We ran DFT (r2SCAN) on a B-on-C substitution (B_{C}) in HgCoC4N4Se4 (space group I-4, #82) (25% B) and found that its lattice constant a is 11.23 Å, its lattice constant c is 4.984 Å, its mean distance from the doped site to its nearest neighbour is 1.293 Å and its change in volume per atom is 1.406 %.
We ran DFT (PBEsol) on YPt2Ni3 (space group P6/mmm, #191) and found that its lattice constant a is 5.014 Å and its lattice constant c is 4.131 Å.
We ran DFT (PBEsol) on potassium substituting for titanium in Ti2C (space group I4_1/amd) (1/16 substitution) and found that its lattice constant a is 6.115 Å, its lattice constant c is 8.656 Å, its mean distance from the doped site to its 3 nearest neighbours is 2.613 Å and its change in volume per atom is 3.615 %.
We ran DFT (PBEsol) on Sn3Ge3Se4Te2 (space group Cm, #8) and found that its lattice constant a is 18.13 Å, its lattice constant b is 4.135 Å, its lattice constant c is 8.376 Å, its density is 6.196 g/cm³, its mean distance to the nearest neighbour is 2.772 Å and its β of the conventional cell is 102.2 °.